Formula; Method; Remark; log10 of the forward rate coefficient in s⁻¹ at 200 °C; log10 of the forward rate coefficient in s⁻¹ at 300 °C; log10 of the forward rate coefficient in s⁻¹ at 400 °C
decomposition of surface-bound MoO2I2 to surface-bound MoO2I and iodine adatom on Mo(111); harmonic transition-state theory on r2SCAN+rVV10//rev-vdW-DF2; "the same calculation in rev-vdW-DF2 missed its lab check on barriers; a bond is so stretched that an adsorbate may be little more than its pieces; it probably has a faster way to split"; 6.1; 7.1; 7.9